{"compound": "reaction of adsorbed Al(CH₃CH(CH₂)CH₃)2 with adsorbed CoCl₂ to give adsorbed Al(CH₃CH(CH₂)CH₃)2Cl and CoCl on the Al/Co-terminated (110) surface of CoAl", "method": "rev-vdW-DF2", "remark": "this method puts whole depositions too far uphill; the program warned about an electronic state", "reaction energy E_rxn, non-interacting separate adsorbates [eV]": -0.23}
{"compound": "α-quartz SiO₂", "space_group": "#154", "system": "vanadium substituting for Si, charge -1, spin 1, about C2 symmetry, nucleus: Si with 4 O at 1.58 to 1.63 Å, 3.16 Å from the atom with the most spin, mean of 2 alike, the lower in isotropic coupling's size of 2 such", "method": "r²SCAN on HSE06 geometries", "remark": "the isotropic part lacks core polarization", "²⁹Si isotropic hyperfine coupling constant [MHz]": -6.87, "²⁹Si anisotropic HFCC A_aniso (A∥ = A_iso + 2A_aniso) [MHz]": -0.75}
{"compound": "substrate-free film of 4 cation planes cut parallel to (100) from a halite-type MgO crystal (Fm-3m)", "system": "bare", "method": "PBEsol in Quantum ESPRESSO on r²SCAN+rVV10 geometries", "remark": "not checked against measurements", "E_surf (mean of both faces) [J/m²]": 0.98}
{"compound": "gaseous B(OMe)2⁺", "system": "singlet, cation of: dimethoxoboron", "method": "ωB97X-D3(BJ)", "r(B-O) (center to ligand) [Å]": 1.250, "angle between two B–O bonds [deg]": 180}
{"compound": "monoclinic ZrO₂", "space_group": "#14", "system": "Ru substituting for Zr, net spin 1 μB at charge -3 and 0 μB at charge -4, in a metastable form at charge -3", "method": "DD-r²SCAN", "remark": "one charge is never the lowest (negative U)", "transition level ε(3−/4−) measured from the VBM [eV]": 5.13, "transition level ε(3−/4−) measured down from the CBM [eV]": 0.88}
{"compound": "gas-phase dissociative ionization e⁻ + dmbd → CH3C(CH2)C(CH)CH3⁺ (rearranged) + H + 2 e⁻", "system": "parent molecule: 2,3-dimethyl-1,3-butadiene", "method": "r²SCAN-D4//ωB97X-D3(BJ)", "thermodynamic threshold energy at 0 K [eV]": 10.75}
{"compound": "AsH₃ on the Ru(0001) surface covered by one monolayer of H occupying fcc threefold hollows", "system": "coverage 0.99 per nm², intact", "method": "rev-vdW-DF2", "d_min(As_ads-Ru_surf) [Å]": 2.58}
{"compound": "Σ13 (320)[001] STGB of CsCl-type IrAl", "method": "GGA-PBEsol", "remark": "not checked against measurements", "σGB (grain boundary energy) [J/m²]": 1.536}
{"compound": "amorphous InGaZnO4 (cooled at 3 K/ps)", "system": "O atom (bonded to 2 Ga and 1 Zn at 1.89 to 2.02 Å), defect-free, quenched sample 3", "method": "r²SCAN", "remark": "such values missed their lab check; a learned potential made the glass", "¹⁷O quadrupole coupling constant (C_Q) [MHz]": -1.79, "η (EFG)": 0.54}
{"compound": "pseudomorphic Hf film on Mg(0001)", "system": "3 monolayers", "method": "r²SCAN+rVV10", "E_vac − EF [eV]": 4.34, "d_min between first-ML atoms and substrate Mg [Å]": 3.18, "top-layer spin magnetic moment per atom (Hirshfeld, absolute value) [μB]": 0.84, "surface-layer d-band centre with respect to the Fermi level [eV]": 1.76}
{"compound": "SiO₂/4H-SiC stack with (0001) and (000-1) interfaces (model 2)", "system": "C atom (bonded to 4 Si at 1.81 to 1.99 Å; 1.8 Å from the defect's centre; 1.2 Å into the 4H-SiC from the interface at the Si face (0001) of 4H-SiC) at a Si dangling bond (backed by three C) (charge +1; 1.1 Å into the 4H-SiC from the interface at the Si face (0001) of 4H-SiC) in a stack", "method": "HSE06 ΔSCF", "remark": "atoms' shifts narrowly missed their lab check; one small model of the interface", "EB(C 1s, with defect) − EB(C 1s, same atom without defect) [eV]": 0.99}
{"compound": "the reaction CO2* → CO* + O* on Si-terminated tetragonal WSi2(112)", "method": "harmonic transition-state theory on RPBE//rev-vdW-DF2", "remark": "the surface itself rearranges", "log₁₀(k_−1/s⁻¹), reverse step, per site with θ = 1 for each reacting adsorbate, T = 300 °C": 7.7}
{"compound": "reaction Ni(N₂)(g) + e⁻ → Ni(g) + N₂⁺(g) + 2e⁻", "method": "B2GP-PLYP-D3(BJ)//ωB97X-D3(BJ)", "remark": "not checked against measurements", "thermodynamic threshold energy at 0 K [eV]": 17.04}
{"compound": "an isolated pair of neutral Sr and Cd atoms", "system": "lowest electronic state found, classical scattering by the repulsive part of the potential, by centre-of-mass energy", "method": "scalar-relativistic CCSD(T)", "remark": "not checked against measurements; less sure, as one determinant describes the pair poorly", "momentum-transfer cross section at 100 eV [Å²]": 5.08, "momentum-transfer cross section at 300 eV [Å²]": 3.16, "momentum-transfer cross section at 1000 eV [Å²]": 1.79, "momentum-transfer cross section at 3000 eV [Å²]": 0.941}
{"compound": "a single Cr adatom on monolayer MoS2", "method": "rev-vdW-DF2", "remark": "the same calculation in r2SCAN+rVV10 missed its lab check on barriers", "adatom migration barrier for hopping in the most favorable direction [eV]": 0.269}
{"compound": "clean (100) surface of TiN", "system": "C atom (bonded to H, 2 C and Ru; one of 4 alike) of intact adsorbed tricarbonyl(1,3-cyclohexadiene)ruthenium, coverage 0.86 per nm²", "method": "r²SCAN+rVV10", "C–H bond length [Å]": 1.09, "smallest bonded C–C distance [Å]": 1.43, "longest C–C bond length [Å]": 1.51, "C–Ru bond length [Å]": 2.25, "vertical offset Δz from the highest non-H atom of the pre-adsorption surface [Å]": 4.1}
{"compound": "one Ru atom on free-standing monolayer 1H-WS2 with one W vacancy", "method": "rev-vdW-DF2 on r²SCAN+rVV10 geometries", "remark": "the same calculation in r2SCAN+rVV10 missed its lab check", "binding strength at the deepest site, measured from the isolated atom (positive if bound) [eV]": 10.62, "transition-state energy relative to the isolated atom, for passage through the sheet [eV]": -5.62, "lowest-energy-site energy with respect to an adatom on the pristine monolayer [eV]": -7.75, "energy relative to an adatom on the pristine sheet at the transition state for passing through [eV]": -2.74}
{"compound": "a-Si₃N₄ with 4.3 NH₂/nm² and 4.3 NH/nm²", "system": "Cl atom (bonded to Cl, and to N of the surface) of intact adsorbed Cl2, coverage 0.86 per nm²", "method": "r²SCAN ΔSCF on r²SCAN+rVV10 geometries", "remark": "not checked against measurements; one small patch, and a learned potential made the glass; the surface is metastable, as it has a lower form", "Cl 2p3/2 initial-state shift vs Cl bound to Cl in gaseous Cl₂ [eV]": -1.81}
{"compound": "elementary step CH₃CH* + * → CH₃* + CH* on Mo(111)", "method": "rev-vdW-DF2", "remark": "not checked against measurements", "reaction energy E_rxn, non-interacting separate adsorbates [eV]": -0.57}
{"compound": "monoclinic HfO2", "space_group": "P21/c", "system": "interstitial Ru, net spin 1 μB at charge +1 and 0 μB at charge 0", "method": "r²SCAN", "remark": "such barriers missed their lab check, and real ones can be far lower", "classical e⁻ capture barrier (CCD curve crossing, q_initial = +1) [eV]": 0.15, "Marcus barrier for electron capture in charge state +1 [eV]": 0.11}
{"compound": "Hf(MeCp)2Me(OMe) adsorbed on hydroxylated α-Al2O3(0001), with 15.3 bridging OH per nm²", "system": "coverage 0.73 per nm², intact", "method": "r²SCAN+rVV10", "surface deformation energy [eV]": 0.03, "deformation energy of the adsorbate [eV]": 0.10, "interaction energy between the distorted adsorbate and distorted surface [eV]": -1.15, "adsorption energy contribution from nonlocal vdW correlation [eV]": -0.67}
{"compound": "substitutional Br at a lattice site 2.2 Å below the stepped Ir(211) surface", "method": "rev-vdW-DF2", "z(Br) − z(top atoms of clean surface) [Å]": -1.74, "off-centre displacement of the bromine atom [Å]": 0.57, "nearest Br–Ir separation [Å]": 2.44, "atoms-in-molecules (AIM) charge of bromine [e]": 0.07, "largest atomic displacement in the host lattice [Å]": 0.20}
{"compound": "non-crystalline In-Zn oxide of metal composition In:Zn = 1:1", "system": "In atom (bonded to 6 O; 3.49 Å from the defect) at interstitial H (charge -1; as a hydroxyl; nearest metals In at 2.6 Å, Zn at 2.6 Å, In at 2.6 Å, Zn at 2.7 Å and In at 2.9 Å)", "method": "r²SCAN", "remark": "such values missed their lab check, which had only other elements; a learned potential made the glass; it may ionize in a larger cell; metals trap two of the electrons, and in HSE06 such forms are almost never as stable as charge +1", "quadrupole coupling constant C_Q of ¹¹⁵In [MHz]": 202, "η (EFG)": 0.45}
{"compound": "free-standing (100) slab of polar orthorhombic (Pca21) Hf₀.₅Zr₀.₅O₂ with 6 cation layers", "system": "polar axis c, Hf and Zr in alternate planes, at -3% biaxial strain, bare", "method": "r²SCAN+rVV10", "remark": "not checked against measurements", "avg. O bond length (O CN = 2, negative polar face) [Å]": 2.00, "⟨q_Bader⟩ of O bound to 2 cations at the P− face [e]": -1.26, "avg. O bond length (O CN = 3, negative polar face) [Å]": 2.05, "⟨q_Bader⟩ of O bound to 3 cations at the P− face [e]": -1.29, "avg. O bond length (O CN = 4, negative polar face) [Å]": 2.20, "⟨q_Bader⟩ of O bound to 4 cations at the P− face [e]": -1.34}
{"compound": "a 2-atom Sb cluster on bare β-Mo2N(001)", "system": "lowest form found, unreacted with the surface", "method": "RPBE", "remark": "the same calculation in r2SCAN+rVV10 missed its lab check", "Eb = [n E_adatom/slab − E_cluster/slab − (n − 1) E_slab]/n [eV]": -0.80, "dissociation energy for loss of one atom as an isolated adatom [eV]": -1.60, "cluster binding energy per atom with respect to atoms in vacuum (> 0 if bound) [eV]": 3.03}
{"compound": "CrB-type YSi", "method": "r²SCAN with spin–orbit coupling", "remark": "not checked against measurements", "electron-phonon coupling strength λ": 0.267, "a-axis transport EPC constant": 0.288, "b-axis transport EPC constant": 0.278, "c-axis transport electron–phonon coupling constant": 0.336, "Allen-Dynes logarithmic average phonon frequency [meV]": 22.4}
{"compound": "the gas-phase dissociative ionization e⁻ + Bi(SiH3)3 → Bi(SiH3)2 + SiH3⁺ + 2 e⁻", "method": "PBE0-D3(BJ)//ωB97X-D3(BJ)", "remark": "not checked against measurements", "thermodynamic threshold energy at 0 K [eV]": 10.51}
{"compound": "gaseous GeH2F2⁺", "system": "doublet, cation of: difluorogermane", "method": "ωB97X-D3(BJ)", "maximum Hirshfeld spin population on a single H atom": 0.64, "unpaired spin population on each fluorine from Hirshfeld analysis": 0.05}
{"compound": "Si2Cl6 adsorbed on Si-terminated TiSi(210) (axes b < c < a)", "method": "detailed balance with unit sticking on optB88-vdW//rev-vdW-DF2", "remark": "the same calculation in rev-vdW-DF2 missed its lab check on binding energies", "desorption rate constant at 200 °C, log10(k/s⁻¹)": 6.2, "desorption rate constant at 300 °C, log10(k/s⁻¹)": 8.0, "desorption rate constant at 400 °C, log10(k/s⁻¹)": 9.3}
{"compound": "missing O atom near the interface of amorphous HfO₂ with amorphous SiO₂, atomistic model 2", "system": "1.0 Å into the amorphous HfO2 from interface 1, total charge +1, reaction: H in the O vacancy → the vacancy + H on a nearby anion", "method": "HISS", "remark": "one path at one site in one model; not checked against measurements", "ΔE‡ (forward) [eV]": 2.67, "activation energy for the reverse reaction, Ea,r [eV]": 0.27, "energy of reaction (final minus initial state) [eV]": 2.41}
{"compound": "decomposition SiFI₃* → SiFI₂* + I* over Ni-terminated δ-Ni₂Si(100), indexed with b < a < c", "method": "r²SCAN+rVV10//rev-vdW-DF2", "remark": "the same calculation in rev-vdW-DF2 missed its lab check", "forward barrier Ea,fwd, referenced to the adsorbed reactant [eV]": 0.29, "transition-state energy referenced to the vapour-phase reactant [eV]": -1.68}
{"compound": "sublimation Zr2(NMe2)8(s) → Zr2(NMe2)8(g)", "system": "molecular crystal, space group C2/c, 2 formula units per primitive cell, hypothetical packing copied from the Hf analogue", "method": "rev-vdW-DF2", "remark": "this method missed its lab check on differences between like compounds; probably too high, as the crystal has no thermal expansion or disorder; a very soft mode may overstate the entropy and pressure", "entropy change from crystal to vapour at 298 K and a pressure of 1 bar [J/(mol K)]": 243}